## calcium stannate/K₀.₅Ag₀.₅Ta₀.₂₅Nb₀.₇₅O₃ heterojunction, (001) orientation, at the in-plane lattice constant of K₀.₅Ag₀.₅Ta₀.₂₅Nb₀.₇₅O₃
a dielectric-dependent hybrid+SOC results
remark: this method failed a lab check: barrier for electrons
band offset CBM(K₀.₅Ag₀.₅Ta₀.₂₅Nb₀.₇₅O₃) − CBM(CaSnO₃): -1.143 eV

## a-Ge₀.₆Hf₀.₄O₂/gallium nitride gate stack
dielectric-dependent PBE0 results
remark: a learned potential made the glass
calculated energy gap of the insulator: 5.861 eV

## Mn₃Pt/a-Al₂O₃
r²SCAN results
remark: a learned potential made the glass; this method failed a lab check: effective work function on HfO₂
effective work function (EWF): 4.444 eV

## cubic cadmium selenide (110) deposited on Ba₅Sb₄(201)
r²SCAN+rVV10 results
work of separation per unit area: 1.06 J/m2
shortest nearest-neighbor distance across the interface: 2.75 angstrom
potential step due to the interface dipole: 1.42 eV

## tantalum diantimonide (001) deposited on germanium disulfide (001)
r²SCAN+rVV10 results
remark: this method failed a lab check: work of separation
work of separation per unit area: 1.83 J/m2

## lithium metasilicate (100) with an indium(101) overlayer
r²SCAN+rVV10 results
remark: this method failed a lab check: a work of adhesion's change between two substrates
interface separation energy: 0.35 J/m2
W_adh (upper limit 2 × metal surface energy): 0.35 J/m2
Young contact angle θ_Y: 109 deg

## palladium disulfide (001) deposited on Ba₄As₂O(001)
r²SCAN+rVV10 results
work of separation per unit area: 0.67 J/m2
shortest nearest-neighbor distance across the interface: 3.06 angstrom
potential step due to the interface dipole: 1.60 eV

## SrZrN₂(101̄4) with a Cu₂SiS₃(010) overlayer
r²SCAN+rVV10 with HSE06 band edges results
band offset VBM(Cu₂SiS₃) − VBM(SrZrN₂): -0.35 eV
band offset CBM(Cu₂SiS₃) − CBM(SrZrN₂): 1.01 eV

## CoPt(001) deposited on Bi₂TeO₅(100)
r²SCAN+rVV10 results
shortest nearest-neighbor distance across the interface: 1.96 angstrom
potential step due to the interface dipole: 0.66 eV

## Fm-3m CoSi2(111) on P63/mmc Zr2N2S(0001)
r²SCAN+rVV10 results
shortest nearest-neighbor distance across the interface: 1.80 angstrom
potential step due to the interface dipole: 0.76 eV

## Zr₅Si₃/silicon(001), with Ca segregation
r²SCAN with HSE06 band edges results
remark: this method failed its lab check
n-type SBH: 0.19 eV
p-type SBH: 0.93 eV

## Bi₂TeO₆(010) with a palladium disulfide (001) overlayer
r²SCAN+rVV10 with HSE06 band edges results
band offset VBM(PdS₂) − VBM(Bi₂TeO₆): 2.12 eV
band offset CBM(PdS₂) − CBM(Bi₂TeO₆): 0.06 eV